Computed values

Within DFT-r2SCAN, wurtzite GaN doped with 16.7% Y on the cation sites ((0001) epitaxial film, 0% biaxial strain, alloy modeled by one Ga40Y8N48 SQS) (remark: not checked against measurements) is found to have an electromechanical coupling factor kt² of 5.0 %.

wurtzite AlN alloyed with Ga and Lu at 8.33% and 8.33% of the cation sites, respectively (σ = 0, single SQS configuration, Al40Ga4Lu4N48) was studied in DFT (LDA) (remark: the same calculation in r2SCAN+rVV10 missed its lab check), where its electromechanical coupling factor kt² equals 8.5 %.

Within DFT-HSE06, wurtzite Al0.67Sc0.33N:Mg (18.8% of cation sites) with compensating N vacancies (6.25% of N sites) (σ = 0, single SQS configuration, Al23Sc16Mg9N45) (remark: the same calculation in r2SCAN+rVV10 missed its lab check) is found to have an electromechanical coupling factor kt² of 39.7 %.

wurtzite-structure AlN with an overall cation-site La fraction of 25% and the dopants placed only in every other basal plane (supercell of Al36La12N48, σij = 0 for all components) was studied in r²SCAN+rVV10 (remark: this method missed its lab check), where its electromechanical coupling factor kt² equals 1.5 %.

hexagonal wurtzite Al0.75Sc0.25N with a cation-site Ca fraction of 2.08% and an anion-site O fraction of 2.08% (σ = 0, single SQS configuration, Al35Sc12CaN47O) was studied in DFT-HSE06 (remark: the same calculation in r2SCAN+rVV10 missed its lab check), where its electromechanical coupling factor kt² equals 17.2 %.

Within DFT-PBEsol, wurtzite AlN alloyed with B and Gd at 4.17% and 4.17% of the cation sites, respectively (σ = 0, single SQS configuration, Al44B2Gd2N48) (remark: the same calculation in r2SCAN+rVV10 missed its lab check) is found to have an electromechanical coupling factor kt² of 7.4 %.

Within DFT (LDA), wurtzite GaN alloyed with Ca and Si at 4.17% and 4.17% of the cation sites, respectively (σ = 0, single SQS configuration, Ga44Ca2Si2N48) (remark: not checked against measurements) is found to have an electromechanical coupling factor kt² of 1.9 %.

Within DFT-HSE06, wurtzite Ga0.75Sc0.25N doped with 12.5% Gd on the cation sites (σ = 0, single SQS configuration, Ga30Sc12Gd6N48) (remark: not checked against measurements) is found to have an electromechanical coupling factor kt² of 13.1 %.

Within DFT (LDA), wurtzite Al0.83Sc0.17N doped with 33.3% Ga on the cation sites (σ = 0, single SQS configuration, Al24Ga16Sc8N48) (remark: the same calculation in r2SCAN+rVV10 missed its lab check) is found to have an electromechanical coupling factor kt² of 8.5 %.

wurtzite AlN with Mg on 16.7% of the cation sites and Ta on 8.33% of the cation sites ((0001) film at -2% biaxial strain, one quasi-random Al36Mg8Ta4N48 cell) was studied in DFT (LDA) (remark: the same calculation in r2SCAN+rVV10 missed its lab check), where its electromechanical coupling factor kt² equals 6.9 %.

wurtzite ZnO alloyed with Li and In at 8.33% and 8.33% of the cation sites, respectively (σ = 0, single SQS configuration, Zn40Li4In4O48) was studied in DFT (LDA) (remark: not checked against measurements; the gap is narrow, which makes responses unsure), where its electromechanical coupling factor kt² equals 8.2 %.

Within DFT-PBEsol, wurtzite AlN with Sc on 41.7% of the cation sites ((0001) film at -3% biaxial strain, one quasi-random Al28Sc20N48 cell) (remark: the same calculation in r2SCAN+rVV10 missed its lab check) is found to have an electromechanical coupling factor kt² of 10.8 %.